Simulation summary

At the r²SCAN+rVV10 level, a self-trapped electron polaron in triclinic CuP10 (P-1, #2) (remark: no self-trapped carrier was found) shows a trapping energy of 0.00 eV.
At the r²SCAN+rVV10 level, a self-trapped electron polaron in cubic antiperovskite Sr3BiN (remark: no self-trapped carrier was found) shows a trapping energy of 0.00 eV.
According to r2SCAN, a self-trapped electron polaron in trigonal Sr3Ga3SbSi2O14 (P321, #150) has a trapping energy of 0.32 eV, a level below conduction band of 1.92 eV, a distortion energy of 1.60 eV and a hopping barrier of 0.32 eV.
According to r2SCAN, a hole trapped by its own lattice distortion in scheelite-type yttrium orthovanadate (I41/a, #88) has a trapping energy of 0.31 eV, a level above valence band of 1.10 eV, a distortion energy of 0.79 eV and a hopping barrier of 0.05 eV.